DFT results

formula; symmetry; method; formation enthalpy [eV per atom]; experiment
indium antimonide (InSb); P63/mmc, no. 194; revTPSS; 0.04; InSb (F-43m): formation enthalpy = -30.5 kJ/mol, or -0.158 eV/atom (298.15 K)